* cubic Rh [Fm-3m], rhenium replacing rhodium at the 60-degree (1/2)⟨110⟩ dislocation, Burgers vector b = 1/2⟨110⟩, ξ = ⟨110⟩, glide on (111), linear defect density of 1 per 8.0 Å: DFT-PBEsol distance between Re and its closest neighboring atom at the core 2.61 Å, q_Löwdin(Re) at the dislocation core 0.30 e, distance from the dislocation core center to the most stable site 3.6 Å, excess Voronoi volume of its most stable site in the clean dislocation core 4.0 %